Within optB88-vdW, the point defect P_S (site 5 of 7) in Mo2W3S7Se3 (Cm, No. 8) (substitution level 1/14) (remark: doubtful: it includes the strain energy of another functional's geometry) is found to have a substitution energy of 1.83 eV.
Al substituting for As (site 1 of 2) in La5As4S (Fmmm) (1 in 12) was studied in PBEsol, where its substitution energy equals 3.53 eV.
F substituting for S (site 1 of 4) in Bi3InS6 (Cmc21) (1 in 24) was studied in r²SCAN (remark: doubtful), where its substitution energy equals -1.69 eV.
Within PET-OMAD-S+D3(BJ) (machine-learned potential), the point defect Ga_Cu in β-CuCNS (P6_3mc, No. 186) (substitution level 1/8) is found to have a substitution energy of 0.73 eV.
Within MS-B86bl, the point defect La_Ca (6-fold site) in PdCa4O6 (R-3c, No. 167) (substitution level 1/16) (remark: doubtful: it includes the strain energy of another functional's geometry) is found to have a substitution energy of -0.13 eV.
Within r²SCAN, Pt substituting for V in corundum-type V2O3 (R-3c) (1 in 16) is found to have a substitution energy of 6.38 eV.
The point defect Ag_Pt in A15 PtMo3 (Pm-3n, No. 223) (substitution level 1/8) was studied in HSE06, where its substitution energy equals 2.23 eV.
The point defect Si_P (site 2 of 3) in Ga4In3P3As4 (Cm, No. 8) (substitution level 1/9) was studied in r2SCAN+D4+SOC (remark: doubtful), where its substitution energy equals 1.89 eV.
Within HSE06, the point defect Hf_Nb in barium iron niobate (P4/mmm, No. 123) (substitution level 1/4) (remark: not the ground state; doubtful: it includes the strain energy of another functional's geometry) is found to have a substitution energy of -0.72 eV.
Within HSE06, the point defect S_Br in PdCs2I2Br4 (I4/mmm, No. 139) (substitution level 1/16) (remark: doubtful: it includes the strain energy of another functional's geometry) is found to have a substitution energy of 2.06 eV.
The point defect Cd_Al in AlY4S3 (Cmmm, No. 65) (substitution level 1/4) was studied in LDA (remark: doubtful: it includes the strain energy of another functional's geometry), where its substitution energy equals 0.17 eV.
The point defect Ru_Ti (7-fold site) in Ti5Se4 (I4/m, No. 87) (substitution level 1/15) was studied in HSE06 (remark: doubtful: it includes the strain energy of another functional's geometry), where its substitution energy equals 1.16 eV.
Within BEEF-vdW, the point defect In_Al (site 1 of 3) in Al5Ti (C2/m, No. 12) (substitution level 1/30) (remark: doubtful: it includes the strain energy of another functional's geometry) is found to have a substitution energy of 0.96 eV.
The point defect Ni_Co in CoTa2 (I4/mcm, No. 140) (substitution level 1/8) was studied in PBEsol, where its substitution energy equals 0.01 eV.
Within BEEF-vdW, the point defect Ge_C (site 5 of 6) in Nb3Ta2HfC6 (P3m1, No. 156) (substitution level 1/24) (remark: doubtful: it includes the strain energy of another functional's geometry) is found to have a substitution energy of 3.63 eV.
The point defect Pt_Pd (site 4 of 4) in Pd9ZrY2 (P4/mmm, No. 123) (substitution level 1/18) was studied in r²SCAN, where its substitution energy equals -0.37 eV.